The Os_Ga defect in wurtzite GaN (space group P63mc, No. 186) (charge 0, spin 1/2, about Cs symmetry, nucleus: Ga with 4 N at 1.94 to 1.97 Å, 3.32 Å from the atom with the most spin, mean of 2 alike) was studied in r2SCAN on HSE06 geometries, where its ⁶⁹Ga quadrupolar coupling constant CQ equals 5.71 MHz and its local spin population from Voronoi analysis equals 0.007 electrons.
C on O's site next to Mg on Ga's site in β-Ga2O3 (space group C2/m) (charge 0, spin 1/2, on the O site with 3 Ga at a mean 1.91 Å and the Ga site with 6 O at a mean 2.00 Å, about C1 symmetry, nucleus: Ga with 3 O at 1.83 to 1.89 Å and 1 C at 1.93 Å, 1.93 Å from the atom with the most spin) was studied in DD-PBE0 on HSE06 geometries, where its ⁶⁹Ga quadrupolar coupling constant CQ equals -44.2 MHz and its local spin population from Voronoi analysis equals 0.015 electrons.